{"compound": "La2CSe(10-14) surface", "space_group": "R-3m, rhombohedral", "method": "r²SCAN", "ionization energy [eV]": 3.3}
{"compound": "KFeH4P4O14", "space_group": "P-1", "method": "r2SCAN+rVV10", "volume [Å³ per atom]": 11}
{"compound": "CaV4O6", "space_group": "Cmcm, orthorhombic", "method": "r²SCAN", "formation energy [eV per atom]": -2.6}
{"compound": "Ag2PbSe2", "space_group": "P-3m1, trigonal", "method": "rev-vdW-DF2", "magnetic moment [μB per atom]": 0.0}
{"compound": "Ti7Nb8SnC16", "space_group": "P-1, triclinic", "method": "r²SCAN", "formation energy [eV per atom]": -0.6}
{"compound": "HfTi", "space_group": "Cmcm, orthorhombic", "method": "r²SCAN", "remark": "the magnetic order is undecided", "magnetic moment [μB per atom]": 0.1}
{"compound": "Ba2HgO2Cl2(001) surface", "space_group": "C2/m, monoclinic", "system": "against: GaAs", "method": "r2SCAN+rVV10", "semilocal ionisation energy [eV]": 5.72, "semilocal electron affinity [eV]": 1.79}
{"compound": "Li3CuO2", "space_group": "Ibam", "system": "neutral O vacancy, O-rich", "method": "r²SCAN", "formation energy [eV]": 5.3}
{"compound": "CdZn4Se5(101) surface", "space_group": "I-4m2, tetragonal", "method": "r2SCAN+rVV10", "surface energy [J/m²]": 0.6}
{"compound": "ZrGe2O6", "space_group": "P-31m, trigonal", "method": "G0W0@r2SCAN", "calculated excess of the least direct gap over the band gap by G0W0, before the exciton [eV]": 0.21}
{"compound": "Nb4GaB(112) surface", "space_group": "P4/mcc, tetragonal", "method": "r²SCAN", "surface energy [J/m²]": 2.6}
{"compound": "Fe9O10", "space_group": "P-1, triclinic", "method": "r2SCAN+U+rVV10", "bulk modulus [GPa]": 170}
{"compound": "Mg2Ge3O8(100) surface", "space_group": "P4332, cubic", "method": "r²SCAN", "ionization energy [eV]": 6.8}
{"compound": "YZr3N4(100) surface", "space_group": "Pm-3m, cubic", "method": "the study of adsorption in BEEF-vdW (on RPBE's structures)", "spread of the adsorption energy of O over BEEF-vdW's ensemble [eV]": 0.34}
{"compound": "Zr3N(10-16) surface", "space_group": "P63/mmc, hexagonal", "method": "r²SCAN", "surface energy [J/m²]": 1.9}
{"compound": "HfRhGa(11-20) surface", "space_group": "P-62m, hexagonal", "method": "r²SCAN", "surface energy [J/m²]": 2.0}
{"compound": "SrAs2O6", "space_group": "P-31m", "method": "r²SCAN", "density [g/cm³]": 4.93, "energy above competing phases [meV/atom]": -93, "cohesive energy [eV/atom]": 4.66}
{"compound": "Na2HfCl6", "space_group": "R-3", "method": "HSE06+D3", "calculated least direct gap [eV]": 5.54, "calculated band gap with spin-orbit coupling [eV]": 5.42, "density [g/cm³]": 3.26, "energy above competing phases [meV/atom]": 9}
{"compound": "MnTi15S32", "space_group": "Cm, monoclinic", "method": "r²SCAN", "remark": "the magnetic order is undecided", "largest atomic moment [μB]": 2.97, "magnetisation [T]": 0.04, "lead of parallel spins over the best other order [meV per magnetic atom]": 0.0}
{"compound": "La3SbO7", "space_group": "Cmcm, orthorhombic", "method": "r²SCAN", "shear modulus [GPa]": 69, "Young's modulus [GPa]": 175}
{"compound": "ScTe5", "space_group": "Cmcm, orthorhombic", "method": "r2SCAN+rVV10", "density [g/cm³]": 5.63, "energy above competing phases [meV/atom]": 60, "cohesive energy [eV/atom]": 3.33, "states at Fermi level [per eV per atom]": 0.26}
{"compound": "SrTi2O5(100) surface", "space_group": "Pnma, orthorhombic", "method": "r²SCAN", "ionization energy [eV]": 5.6}
{"compound": "InAlN2", "space_group": "Pna21, orthorhombic", "system": "neutral v_N defect, N-rich regime", "method": "r²SCAN", "formation energy [eV]": 3.0}
{"compound": "MoSI", "space_group": "F-43m, cubic", "method": "HSE", "calculated band gap [eV]": 1.7}